First-principles data

[PBE] AlBP2 in P-3m1, No. 164, 2 GPa: N(E) within ~0.2 eV of EF = 0.292 states/eV per atom